DFT results

bixbyite indium oxide (No. 206), interstitial N, q = +3 | r²SCAN (remark: such values missed their lab check, which had only other elements) | initial-state chemical shift of the indium 3d binding energy for one atom 2.7 Å from the centre of the defect, referenced to the perfect lattice: 1.63 eV | initial-state In 3d BE shift vs. pristine bulk (one atom at 2.8 Å from the defect center, lower-valued of 2 distinct environments there): 1.08 eV | In 3d BE(defective) − BE(pristine), initial state only, 2-atom mean for the higher-valued of 2 kinds of site at 2.8 Å from the defect centre: 1.37 eV | In 3d binding-energy shift from the defect-free crystal in the initial-state approximation (average of 2 atoms 2.9 Å from the defect center): 1.36 eV